Computed values

Cu2InAlO4 (copper indium aluminum oxide) (C2/m, no. 12), +0.5% biaxial strain in the (001) plane
functional: SevenNet-0 (machine-learned potential)
volume: 12 Å³/atom